Computed values

MgGa4O7 (No. 15) (1.5 GPa) was studied in GGA-PBEsol, where its lowest Γ-point phonon frequency excluding acoustic modes (imaginary reported as negative) equals 49.41 1/cm, its average ε_∞ equals 3.500 and its mean long-wavelength refractive index equals 1.871. Within SevenNet-0 (machine-learned potential), Ti3N (R-3c) is found to have a lowest Γ-point phonon frequency excluding acoustic modes (imaginary reported as negative) of 120.4 1/cm. Within MACE-MPA-0 (machine-learned potential), KGeO6I (No. 149) is found to have a lowest Γ-point phonon frequency excluding acoustic modes (imaginary reported as negative) of 95.73 1/cm. Within MACE-MPA-0 (machine-learned potential), rhenium triboride (ReB3) (No. 166) is found to have a lowest Γ-point phonon frequency excluding acoustic modes (imaginary reported as negative) of 91.50 1/cm. Within LDA, PbSiGe6 (I-4) (+3% biaxial strain in the (001) plane) is found to have a lowest Γ-point phonon frequency excluding acoustic modes (imaginary reported as negative) of 65.30 1/cm. Within GFN1-xTB (tight binding), alpha-gallium nitride (+3% biaxial strain in (10-10), no Poisson relaxation) is found to have a lowest Γ-point phonon frequency excluding acoustic modes (imaginary reported as negative) of 98.46 1/cm. In2AlNAs2 (I-4m2) (+0.5% biaxial strain in the (001) plane) was studied in GGA-PBEsol, where its lowest Γ-point phonon frequency excluding acoustic modes (imaginary reported as negative) equals 60.18 1/cm. Within PET-OMat-S (machine-learned potential), Ga3Al2N4P (No. 8) ((010) in-plane biaxial strain of -2%) is found to have a lowest Γ-point phonon frequency excluding acoustic modes (imaginary reported as negative) of 102.9 1/cm. SrO3 (No. 41) (5 GPa) was studied in r²SCAN, where its lowest Γ-point phonon frequency excluding acoustic modes (imaginary reported as negative) equals 61.90 1/cm, its average ε_∞ equals 2.952 and its mean long-wavelength refractive index equals 1.718. Mn2OsSi (Pmmm) (+2.4% biaxial strain in the (100) plane) was studied in GGA-PBEsol (remark: doubtful), where its lowest Γ-point phonon frequency excluding acoustic modes (imaginary reported as negative) equals 117.7 1/cm. Within rVV10, Te2O3F2 (No. 2) is found to have a lowest Γ-point phonon frequency excluding acoustic modes (imaginary reported as negative) of 69.70 1/cm. Within PET-OMAD-S (machine-learned potential), AgSnF6 (P-1) (+1.5% biaxial strain in the (001) plane) is found to have a lowest Γ-point phonon frequency excluding acoustic modes (imaginary reported as negative) of 73.19 1/cm. Within MACE-MPA-0 (machine-learned potential), Ag2Au (I4/mmm) (+3% biaxial strain in the (001) plane, other dimensions held) is found to have a lowest Γ-point phonon frequency excluding acoustic modes (imaginary reported as negative) of 63.27 1/cm. wurtzite zinc oxide (No. 186) ((10-10) in-plane biaxial strain of +2.4%) was studied in r²SCAN, where its lowest Γ-point phonon frequency excluding acoustic modes (imaginary reported as negative) equals 91.11 1/cm. Within GGA-PBEsol, Pb2Fe2OS2F2 (No. 139) is found to have a lowest Γ-point phonon frequency excluding acoustic modes (imaginary reported as negative) of 40.66 1/cm. Within GGA-PBEsol, HfRhP (No. 216) is found to have a lowest Γ-point phonon frequency excluding acoustic modes (imaginary reported as negative) of 213.6 1/cm and a birefringence (n_e − n_o) of 0.000. AgCuCdGeS4 (No. 82) was studied in PET-MAD-S 1.6+D3(BJ) (machine-learned potential), where its lowest Γ-point phonon frequency excluding acoustic modes (imaginary reported as negative) equals 39.92 1/cm, its mean κ_lat (T = 300 K) equals 1.064 W m⁻¹ K⁻¹, its 300 K lattice thermal conductivity (LTC) transverse to the c axis equals 1.165 W m⁻¹ K⁻¹, its c-axis phonon thermal conductivity κ_ph at T = 300 K equals 0.863 W m⁻¹ K⁻¹ and its isotopically pure lattice thermal conductivity κ_pure at 300 K, averaged over x, y and z equals 1.069 W m⁻¹ K⁻¹. Sc2AuIn (P4/mmm) was studied in PET-OMat-S (machine-learned potential), where its lowest Γ-point phonon frequency excluding acoustic modes (imaginary reported as negative) equals 66.49 1/cm. Within r²SCAN, m-lanthanum niobate is found to have a lowest Γ-point phonon frequency excluding acoustic modes (imaginary reported as negative) of 92.34 1/cm, an average ε_∞ of 4.412 and a mean long-wavelength refractive index of 2.101. Experimentally, it has a refractive index of 2.094 (fergusonite, single crystal, middle principal value). Within HSE, LiK2BiCl6 (No. 146) is found to have a lowest Γ-point phonon frequency excluding acoustic modes (imaginary reported as negative) of 33.28 1/cm. Within EAM (force field), AlPdAu6 (No. 139) is found to have a lowest Γ-point phonon frequency excluding acoustic modes (imaginary reported as negative) of 56.05 1/cm. Within GGA-PBEsol, Cd3Sn2SeTe4 (No. 107) is found to have a lowest Γ-point phonon frequency excluding acoustic modes (imaginary reported as negative) of -45.18 1/cm. Within PET-OMat-S (machine-learned potential), CoAg3C6As6 (No. 162) is found to have a lowest Γ-point phonon frequency excluding acoustic modes (imaginary reported as negative) of -66.31 1/cm. Within PET-OMat-S (machine-learned potential), ScNi2In (No. 225) is found to have a lowest Γ-point phonon frequency excluding acoustic modes (imaginary reported as negative) of 112.4 1/cm. PtZn2 (No. 164) (keeping the PtAu2 lattice) was studied in PBEsol+SOC, where its lowest Γ-point phonon frequency excluding acoustic modes (imaginary reported as negative) equals 57.69 1/cm. Within rVV10, InPbTe (No. 166) is found to have a lowest Γ-point phonon frequency excluding acoustic modes (imaginary reported as negative) of 14.43 1/cm. nickel dioxide (NiO2) (No. 186) ((0001) in-plane biaxial strain of -1.5%) was studied in rVV10 (remark: doubtful: it relaxed to a cell whose proportions differ from the given one's by over 8%), where its lowest Γ-point phonon frequency excluding acoustic modes (imaginary reported as negative) equals 35.03 1/cm. BaZn2N2 (No. 164) was studied in GGA-PBEsol, where its lowest Γ-point phonon frequency excluding acoustic modes (imaginary reported as negative) equals 92.74 1/cm. Ta7W (Cmmm) was studied in SevenNet-l3i5 (machine-learned potential), where its lowest Γ-point phonon frequency excluding acoustic modes (imaginary reported as negative) equals 75.51 1/cm. Within PET-MAD-S 1.6 (machine-learned potential), Al4AsSbBi2 (No. 10) (2 GPa) is found to have a lowest Γ-point phonon frequency excluding acoustic modes (imaginary reported as negative) of 19.83 1/cm. Cr3Si-type Nb3Rh (uniaxial strain ε = -1% along [110]) was studied in PET-OMat-S (machine-learned potential), where its lowest Γ-point phonon frequency excluding acoustic modes (imaginary reported as negative) equals 116.8 1/cm. Within r²SCAN, Na2AlGaS4 (No. 121) is found to have a lowest Γ-point phonon frequency excluding acoustic modes (imaginary reported as negative) of 73.84 1/cm, an average ε_∞ of 4.534, a mean long-wavelength refractive index of 2.129 and a birefringence (n_e − n_o) of 0.207.